Simulation summary

Compound; Symmetry; Method; Remark; Highest zone-center phonon frequency [cm-1]
In5N2P3; R3m; PBEsol; without LO-TO splitting; 516
Sc2NbZn; P4/mmm; r2SCAN; without LO-TO splitting; 224